DFT results

[r²SCAN ΔSCF on r²SCAN+rVV10 geometries] chlorinated alpha-Al2O3 (0001) with 5.1 terminal Cl per nm² plus 5.1 bridging OH per nm², surface O atom (bonded to 3 Al, and to Hf of the adsorbate; 2.4 Å below the adsorbate-free surface's top heavy atom) beside the adsorbed product of the step O-H* + Hf(NEtMe)4 → O-Hf(NEtMe)3* + HNEtMe, coverage 0.73 × 10¹⁴ cm⁻² (remark: its lab check passed, but had no case like this; the product may have lower forms): EB(O 1s) (adsorbate-free surface E_vac = 0, calibrated to one experimental line) = 537.81 eV, O 1s relative binding energy (substrate line set to zero) = -0.31 eV, initial-state O 1s chemical shift referenced to the substrate signal = 0.18 eV, relaxation contribution to the O 1s chemical shift with respect to the substrate peak = -0.49 eV
[r²SCAN ΔSCF on r²SCAN+rVV10 geometries] hydroxylated monoclinic HfO2(-111), with 2.3 terminal OH and 2.3 bridging OH per nm², surface O atom (bonded to 3 Hf, and to Ta of the adsorbate; 1.1 Å below the adsorbate-free surface's top heavy atom) beside the adsorbed product of the step O-Ta(NMe2)4* + H2O → O-Ta(NMe2)3(OH)* + HNMe2 (earlier: Ta(NMe2)5 binds at O-H and loses NMe2 as HNMe2), coverage 0.76 per nm² (remark: its lab check passed, but had no case like this; the product may have lower forms): EB(O 1s) (adsorbate-free surface E_vac = 0, calibrated to one experimental line) = 535.27 eV, O 1s relative binding energy (substrate line set to zero) = 0.07 eV, initial-state O 1s chemical shift referenced to the substrate signal = 0.16 eV, relaxation contribution to the O 1s chemical shift with respect to the substrate peak = -0.09 eV
[HSE06 ΔSCF on r²SCAN+rVV10 geometries] amorphous Si3N4 bearing 4.3 NH2 groups and 4.3 NH groups per square nanometer, O atom (in C11H20O2; bonded to H and C; donating an H bond to O) of reacted 2,2,6,6-tetramethyl-3,5-heptanedione (enol) (inserted into a surface Si-N bond), coverage 0.43 × 10¹⁴ cm⁻² (remark: its lab check passed, but had no case like this; one small patch, and a learned potential made the glass; the surface is metastable, as it has a lower form; other products may be lower): EB(O 1s) (adsorbate-free surface E_vac = 0, calibrated to one experimental line) = 536.76 eV
[PBEsol ΔSCF on r²SCAN+rVV10 geometries] chlorinated rutile TiO2(110), with 2.6 terminal Cl and 2.6 bridging Cl per nm², surface O atom (bonded to H and 2 Ti; donating an H bond to Br; 1.2 Å below the adsorbate-free surface's top heavy atom) beside reacted HBr (split into Br (on Ti) and H (on O)), coverage 0.87 × 10¹⁴ cm⁻² (remark: its lab check passed, but had no case like this; other products may be lower): EB(O 1s) (adsorbate-free surface E_vac = 0, calibrated to one experimental line) = 537.59 eV, O 1s relative binding energy (substrate line set to zero) = 1.06 eV
[HSE06 ΔSCF on r²SCAN+rVV10 geometries] GaN(10-10), with one NH2 on each top Ga and one H on each top N, O atom (in O2; bonded to O, and to Ga of the surface; accepting an H bond from N) of reacted O3 (split into H2NO (with NH2 from the slab, with no bond to the surface) and O2 (on Ga)), coverage 1.01 per nm² (remark: its lab check passed, but had no case like this; other products may be lower): EB(O 1s) (adsorbate-free surface E_vac = 0, calibrated to one experimental line) = 536.10 eV
[r²SCAN ΔSCF on r²SCAN+rVV10 geometries] α-cristobalite SiO2(101) with 4.9 Cl per nm², O atom (in O3; bonded to O, and to Cl of the surface) of reacted O3 (turned into ClO3 (with Cl from the slab, on Si)), coverage 0.61 per nm² (remark: its lab check passed, but had no case like this; other products may be lower; less sure, as electrons probably drifted into a level that the hole pulls down): EB(O 1s) (adsorbate-free surface E_vac = 0, calibrated to one experimental line) = 541.27 eV, O 1s relative binding energy (substrate line set to zero) = 2.81 eV, relaxation contribution to the O 1s chemical shift with respect to the substrate peak = -0.90 eV
[HSE06 ΔSCF on r²SCAN+rVV10 geometries] hydroxylated monoclinic ZrO2(-111), with 4.5 bridging OH per nm², surface O atom (bonded to H and Zr, and to Hf of the adsorbate; donating an H bond to O; 0.9 Å above the adsorbate-free surface's top heavy atom) beside reacted HfCp2Cl2 (split into C10H10ClHf (on O) and Cl (on Zr)), coverage 0.75 per nm² (remark: its lab check passed, but had no case like this; other products may be lower): EB(O 1s) (adsorbate-free surface E_vac = 0, calibrated to one experimental line) = 536.32 eV, O 1s relative binding energy (substrate line set to zero) = 1.68 eV
[HSE06 ΔSCF on r²SCAN+rVV10 geometries] Si(100)-(2×1):H with H–Si–Si–H dimers, O atom (in C4H10O2Sb; bonded to C and Sb; one of 2 alike) of the adsorbed product of the step Si-H* + Sb(OEt)3 → Si-Sb(OEt)2* + EtOH, coverage 0.85 × 10¹⁴ cm⁻² (remark: its lab check passed, but had no case like this; the product may have lower forms; less sure, as electrons probably drifted into a level that the hole pulls down): EB(O 1s) (adsorbate-free surface E_vac = 0, calibrated to one experimental line) = 535.62 eV
[r²SCAN ΔSCF on r²SCAN+rVV10 geometries] bixbyite-phase In2O3(111) after hydroxylation, with 3.4 OH/nm² in bridging positions, O atom (in C2H3O2; bonded to C, and to In of the surface; accepting an H bond from O) of reacted acetic acid (split into C2H3O2 (on In) and H (on O)), coverage 0.56 × 10¹⁴ cm⁻² (remark: other products may be lower): EB(O 1s) (adsorbate-free surface E_vac = 0, calibrated to one experimental line) = 536.38 eV, O 1s relative binding energy (substrate line set to zero) = 2.51 eV, initial-state O 1s chemical shift referenced to the substrate signal = 1.28 eV, relaxation contribution to the O 1s chemical shift with respect to the substrate peak = 1.23 eV
[r²SCAN ΔSCF on r²SCAN+rVV10 geometries] (0001) face of wurtzite-structure ZnO after hydroxylation, carrying 5.6 OH bridges per nm², surface O atom (bonded to H and 2 Zn; accepting an H bond from O; 0.1 Å above the adsorbate-free surface's top heavy atom) beside intact adsorbed SiH2I2, coverage 0.92 × 10¹⁴ cm⁻² (remark: its lab check passed, but had no case like this; the slab has an unscreened polarization field; the slab's own field lowers the top's lines by roughly 0.2 eV against the substrate's; at best metastable, as a reacted form is lower; a bond of the surface opens): EB(O 1s) (adsorbate-free surface E_vac = 0, calibrated to one experimental line) = 534.75 eV, O 1s relative binding energy (substrate line set to zero) = 1.47 eV, initial-state O 1s chemical shift referenced to the substrate signal = 0.42 eV
[r²SCAN ΔSCF on r²SCAN+rVV10 geometries] AlN(0001) with three OH and one H2O per four outermost Al atoms, one on each, surface O atom (bonded to Al, and to Si of the adsorbate; level with the adsorbate-free surface's top heavy atom) beside reacted SiH2Cl2 (split into ClH2Si (on O) and Cl (with no bond to the surface)), coverage 1.00 × 10¹⁴ cm⁻² (remark: its lab check passed, but had no case like this; the slab has an unscreened polarization field; the surface is metastable, as it has a lower form; the slab's own field lowers the top's lines by roughly 0.55 eV against the substrate's; other products may be lower): EB(O 1s) (adsorbate-free surface E_vac = 0, calibrated to one experimental line) = 535.69 eV
[r²SCAN ΔSCF on r²SCAN+rVV10 geometries] (0001) face of hexagonal-phase La2O3 after hydroxylation, with OH at an areal density of 10.0 nm⁻², surface O atom (bonded to 2 La, and to Ta of the adsorbate; 0.2 Å below the adsorbate-free surface's top heavy atom) beside the adsorbed product of the step O-Ta(NtBu)(NEt2)2* + H2O → O-Ta(NtBu)(NEt2)(OH)* + HNEt2 (earlier: Ta(NtBu)(NEt2)3 binds at O-H and loses NEt2 as HNEt2), coverage 0.83 × 10¹⁴ cm⁻² (remark: its lab check passed, but had no case like this; one of several forms of this termination; the surface is metastable, as it has a lower form; the product may have lower forms; a little less sure, as it converged slowly): EB(O 1s) (adsorbate-free surface E_vac = 0, calibrated to one experimental line) = 533.02 eV